| formula | space group | experiment | method | remark | result |
|---|---|---|---|---|---|
| purpurite (MnPO4) | - | density 3.4 g/cm³ (purpurite) | r²SCAN+U | - | density 3.60 g/cm³ |
| rhombohedral ZnAuAgBa | R3m | - | DFT-r2SCAN | - | permittivity at 633 nm (ε1) -10; permittivity at 633 nm (ε2) 9.7 |
| orthorhombic MgSi | Pnma | - | DFT-r2SCAN | metallic, and in good metals electrons carry most of the heat | electronic thermal conductivity by Wiedemann Franz at 300 K 17 W/(m K); bulk over shear modulus 1.89; longitudinal sound speed 7.01 km/s; transverse sound speed 3.91 km/s; mean sound speed 4.35 km/s; Debye temperature 486 K; minimum lattice thermal conductivity 1.2 W/(m K) |
| Fr2ThF6 | P-62m | - | DFT-r2SCAN | - | energy above hull 0.0 meV/atom; density 7.21 g/cm³; formation energy with spin-orbit coupling -3.817 eV/atom |